{"compound": "Ga vacancy near the interface between Al2SiO5 and GaN(0001)", "system": "4.1 Å inside GaN from its N-polar (000-1) interface with Al2SiO5 (interface 2), bonded to 4 N", "method": "hybrid DFT (HSE06)", "remark": "one site in one model; the defect moves or rebonds away from this site; includes a wider rearrangement of the stack; not converged with the cell's size; an unsure charge correction; this method missed its lab check", "energy of the +4/+3 transition level relative to the valence-band edge of GaN [eV]": 0.50, "E_C − E_t (+4/+3, GaN) [eV]": 2.71, "E_t − E_v (+4/+3), a-Al2SiO5 [eV]": 1.45, "E_c − E(+4/+3), amorphous Al2SiO5 [eV]": 4.27}
{"compound": "interstitial hydrogen close to the interface between pseudomorphic Al0.5Ga0.5N and GaN(0001)", "system": "5.1 Å from interface 2 toward the GaN bulk, N-polar GaN(000-1) in contact with Al0.5Ga0.5N, +1 charge state bonded to 1 N, -1 charge state bonded to 3 Ga", "method": "TASK", "remark": "one site in one model; one charge is only metastable; its depth differs with its charge; the same calculation in HSE06 missed its lab check", "energy of the +1/0 transition level relative to the valence-band edge of GaN [eV]": 3.47}
{"compound": "N-on-O substitution near the SiO2/polar GaN interfaces", "system": "SiO2/GaN interface #1 (Ga-polar, (0001)), 5.8 Å on the amorphous SiO2 side, bonded to 2 Si", "method": "HISS", "remark": "one site in one model; the same calculation in HSE06 missed its lab check", "energy of the +1/0 transition level relative to the valence-band edge of GaN [eV]": 0.82, "energy of the 0/-1 transition level relative to the valence-band edge of GaN [eV]": 3.18}
{"compound": "Ga vacancy with added 2 H near the interface of Al2O3 on GaN(0001)", "system": "3.4 Å inside GaN from interface 1, Al2O3/GaN on the (0001) Ga face", "method": "TASK", "remark": "one site in one model; a metastable level in HSE06; includes a wider rearrangement of the stack; the same calculation in HSE06 missed its lab check", "energy of the +2/+1 transition level relative to the valence-band edge of GaN [eV]": 1.28}
{"compound": "gallium vacancy in the vicinity of the interface between a pseudomorphic Al0.25Ga0.75N layer and GaN(0001)", "system": "6.1 Å into Al0.25Ga0.75N from interface 2, the N-polarity (000-1) surface of GaN adjoining Al0.25Ga0.75N, 4 N first neighbours", "method": "DFT (r2SCAN)", "remark": "one site in one model; a metastable level in HSE06; the defect moves or rebonds away from this site; includes a wider rearrangement of the stack; not converged with the cell's size; the same calculation in HSE06 missed its lab check", "energy of the +3/+2 transition level relative to the valence-band edge of GaN [eV]": 0.36}
{"compound": "gallium dangling bond back-bonded to three N atoms with an S atom added, near the interface of Si3N4 on the polar faces of GaN", "system": "0.6 Å inside GaN from interface 1, Si3N4/GaN on the (0001) Ga face", "method": "HISS", "remark": "one site in one model; a lower structure may be missing; the passivant also bonds to other atoms; its rebonding leaves an atom further out short of a bond; the same calculation in HSE06 missed its lab check", "energy of the +1/-1 transition level relative to the valence-band edge of GaN [eV]": 2.19}
{"compound": "near-interface O_i at the GaN(0001)/HfO2 interface", "system": "3.5 Å from interface 1 into the amorphous HfO2, Ga-polar (0001) GaN/HfO2, 3 Hf + 1 O neighbours in charge state 0, 4 Hf in charge state -2", "method": "hybrid DFT (HSE06)", "remark": "one site in one model; a metastable level; includes a wider rearrangement of the stack; not converged with the cell's size; this method missed its lab check", "energy of the 0/-1 transition level relative to the valence-band edge of GaN [eV]": 1.24, "E_C − E_t (0/-1, GaN) [eV]": 1.97, "E_t − E_v (0/-1), a-HfO2 [eV]": 2.12, "E_c − E(0/-1), amorphous HfO2 [eV]": 3.44, "energy of the -1/-2 transition level relative to the valence-band edge of GaN [eV]": 0.12, "E_C − E_t (-1/-2, GaN) [eV]": 3.09}